{"compound": "Li3Sb", "space_group": "Fm-3m", "method": "LDA", "computed bandgap [eV]": 0.74, "experiment": "band gap 1.25 eV (β)"}
{"compound": "Rb2TiBr4I2", "space_group": "C2/m, no. 12", "method": "HSE06", "computed bandgap [eV]": 2.38}
{"compound": "RbPS2", "space_group": "Cc", "method": "HSE06", "computed bandgap [eV]": 2.74}
{"compound": "Ta2WTi3", "space_group": "Amm2", "system": "on the lattice of Ta2WMo3", "method": "vdW-DF3-opt2", "computed bandgap [eV]": 0.00}
{"compound": "Na2LaBiTeS3", "space_group": "Pm, no. 6", "system": "+1% [001] uniaxial strain", "method": "HSE06", "computed bandgap [eV]": 2.46}
{"compound": "In3GaAsPSb2", "space_group": "Cm, no. 8", "method": "LDA", "computed bandgap [eV]": 0.00}
{"compound": "KMg4Sb3", "space_group": "P4/mmm", "method": "r2SCAN+SOC", "computed bandgap [eV]": 1.01}
{"compound": "MgZn3Se3Te", "space_group": "P3m1, no. 156", "method": "DD-RSH-CAM", "computed bandgap [eV]": 2.06}